First-principles data

[r²SCAN on HSE06 geometries] alpha-quartz SiO2 in P3221, Y on Si's site, charge 0, spin 1/2, about C1 symmetry: N↑ − N↓ summed over all O atoms = 1.01 electrons, N↑ − N↓ summed over all Si atoms = -0.01 electrons, N↑ − N↓ summed over all Y atoms = -0.01 electrons